DFT results

formula; space group; case; theory; remark; result
BaCu3; R-3m, #166; -; vdW-DF-cx; -; atomic volume 21 Å³ per atom
AgCuHfSe3; Cmcm, #63; at the lattice parameters of InCuHfSe3; HSE06; -; calculated band-gap energy 0.8 eV
HfV2C2; R-3m; -; HSE06; -; wavenumber of the lowest-lying optical phonon at the Brillouin zone centre (negative if imaginary) 139.2 1/cm
InGa4P2As3; R3m, #160; -; HSE06; doubtful: it includes the strain energy of another functional's geometry; E_form -0.4 eV/atom
Pt3B; P6_322, #182; -; SCAN; -; E_form -0.2 eV/atom
MoAs2; C2/m; +0.8% biaxial strain in the (001) plane; PET-MAD-S 1.6 (machine-learned potential); without LO-TO splitting; highest optical phonon frequency at Γ 269 1/cm
Y2ZrIn2; Immm, #71; -; r²SCAN; -; room-temperature resistivity 76 μΩ-cm
SrGeAs2O8; C2/m, #12; -; mBEEF; -; average electron effective mass 0.48 m_0